DFT results

[Ge(H3SiO4)(OH)3] species in an aqueous medium, tetrahedral, singlet, ligand bound by 1 O, protonated at O ×3; ligand, in any protonation state: silicate; B3LYP-D4/C-PCM with 12 explicit outer waters; average Ge–O(ligand) bond length 1.765 angstrom; mean Ge–O(hydroxido) bond length 1.771 angstrom; number of solute–outer water hydrogen bonds with the solute as donor 6; total number of HBs accepted from the outer solvating waters 5